1. InGaAs2 (space group Pmc21): DFT (r2SCAN) lowest optical phonon at the zone centre (negative if imaginary) 44.32 cm⁻¹, mean lattice thermal conductivity at 300 K 17.71 W/(m K), mean lattice thermal conductivity at 300 K with a single isotope of each element 17.80 W/(m K); vs experiment: In0.5Ga0.5As (alloy, F-43m): thermal conductivity = 0.05 W/(cm K) (polycrystal, lattice part, minimum of the alloy series)
2. Rb2AuH5 (space group I4mm), biaxially strained by +1.2% in the (001) plane: DFT-PBEsol lowest optical phonon at the zone centre (negative if imaginary) 60.34 cm⁻¹
3. W2PtRu (space group Amm2): DFT-PBEsol lowest optical phonon at the zone centre (negative if imaginary) 67.58 cm⁻¹, electron-phonon coupling constant λ 0.669, electrons' mean free path at 300 K 2.881 nm
4. 8H-zinc monosulfide (space group P63mc), biaxially strained by +0.8% in the (11-20) plane: DFT (r2SCAN) lowest optical phonon at the zone centre (negative if imaginary) 33.67 cm⁻¹, mean electronic relative permittivity 5.421, long-wavelength refractive index (mean over directions) 2.328; vs experiment: unstrained ZnS (cubic, F-43m): electronic permittivity = 5.13; unstrained ZnS (zincblende, F-43m): refractive index = 2.25 (at 10600 nm)